Calculated properties

1. amorphous SiO<sub>2</sub> surface with an OH density of 4.1 nm⁻², N,N-dimethylaniline adsorbed, 1.45 nm² supercell: r2SCAN+rVV10 (remark: one patch of a glass that a learned potential made; the slab has a lower form) supercell dipole moment change due to adsorption, positive when the positive end points to the vacuum -0.02 e Å, zero-point correction to the adsorption energy, ΔE<sub>ZPE</sub> 0.04 eV, harmonic-limit adsorption entropy at 250 °C, 1 bar -182 J/(mol K)
2. pristine Ru(0001), TiCl4 adsorbed, 1.01 nm² supercell: r2SCAN+rVV10 supercell dipole moment change due to adsorption, positive when the positive end points to the vacuum 0.14 e Å, work-function shift on adsorption -0.30 eV, zero-point correction to the adsorption energy, ΔE<sub>ZPE</sub> 0.01 eV, harmonic-limit adsorption entropy at 250 °C, 1 bar -176 J/(mol K)
3. β-Si<sub>3</sub>N<sub>4</sub>(0001) with surface group densities of 6.0 nm⁻² (OH) and 6.0 nm⁻² (NH), bis(cyclopentadienyl)ruthenium adsorbed, 1.50 nm² supercell: r2SCAN+rVV10 (remark: the slab has a lower form) supercell dipole moment change due to adsorption, positive when the positive end points to the vacuum 0.79 e Å, zero-point correction to the adsorption energy, ΔE<sub>ZPE</sub> 0.04 eV, harmonic-limit adsorption entropy at 250 °C, 1 bar -168 J/(mol K)
4. amorphous Al2O3 with 7.2 OH per nm², (cyclopentadienyl)indium adsorbed, 1.11 nm² cell: r2SCAN+rVV10 (remark: one patch of a glass that a learned potential made; the adsorbed molecule has a nearly broken bond; the slab has a lower form) supercell dipole moment change due to adsorption, positive when the positive end points to the vacuum 0.05 e Å, zero-point correction to the adsorption energy, ΔE<sub>ZPE</sub> 0.02 eV, harmonic-limit adsorption entropy at 250 °C, 1 bar -167 J/(mol K)
5. amorphous Ta<sub>2</sub>O<sub>5</sub> surface with an OH density of 4.7 nm⁻², H2 adsorbed on a full inhibitor layer of bis(dimethylamino)dimethylsilane (bound by SiMe2(NMe2)2 + H* → SiC4H12N* + C2H7N; 3.1 per nm²), 1.27 nm² supercell: r2SCAN+rVV10 (remark: one patch of a glass that a learned potential made; the slab has a lower form) supercell dipole moment change due to adsorption, positive when the positive end points to the vacuum 0.00 e Å, zero-point correction to the adsorption energy, ΔE<sub>ZPE</sub> 0.02 eV, harmonic-limit adsorption entropy at 250 °C, 1 bar -45 J/(mol K)
6. pristine (100) surface of TiN, (cyclopentadienyl)trimethoxohafnium adsorbed, 1.16 nm² supercell: r2SCAN+rVV10 (remark: crowded by its periodic images) supercell dipole moment change due to adsorption, positive when the positive end points to the vacuum 0.11 e Å, work-function shift on adsorption -0.19 eV, zero-point correction to the adsorption energy, ΔE<sub>ZPE</sub> 0.07 eV, harmonic-limit adsorption entropy at 250 °C, 1 bar -287 J/(mol K)
7. pristine W(110), trimethoxy(propyl)silane adsorbed, 1.13 nm² supercell: r2SCAN+rVV10 (remark: the adsorbed molecule has a nearly broken bond) supercell dipole moment change due to adsorption, positive when the positive end points to the vacuum 0.92 e Å, work-function shift on adsorption -1.48 eV, zero-point correction to the adsorption energy, ΔE<sub>ZPE</sub> 0.00 eV, harmonic-limit adsorption entropy at 250 °C, 1 bar -264 J/(mol K)
8. pristine Cu(111), SiH2I2 adsorbed, 0.88 nm² supercell: r2SCAN+rVV10 (remark: the adsorbed molecule has a nearly broken bond) supercell dipole moment change due to adsorption, positive when the positive end points to the vacuum 0.22 e Å, work-function shift on adsorption -0.44 eV, zero-point correction to the adsorption energy, ΔE<sub>ZPE</sub> -0.03 eV, harmonic-limit adsorption entropy at 250 °C, 1 bar -165 J/(mol K)
9. Ge(100)-p(2×2) (bare surface, buckled dimers), Ge2H6 adsorbed, 1.28 nm² supercell: r2SCAN+rVV10 supercell dipole moment change due to adsorption, positive when the positive end points to the vacuum 0.30 e Å, zero-point correction to the adsorption energy, ΔE<sub>ZPE</sub> 0.00 eV, harmonic-limit adsorption entropy at 250 °C, 1 bar -152 J/(mol K)
10. amorphous HfO<sub>2</sub> surface with an OH density of 6.7 nm⁻², (cyclopentadienyl)tris(dimethylamido)hafnium adsorbed, 1.19 nm² supercell: r2SCAN+rVV10 (remark: includes a rearrangement of the surface; one patch of a glass that a learned potential made) supercell dipole moment change due to adsorption, positive when the positive end points to the vacuum 0.25 e Å, zero-point correction to the adsorption energy, ΔE<sub>ZPE</sub> 0.16 eV, harmonic-limit adsorption entropy at 250 °C, 1 bar -300 J/(mol K)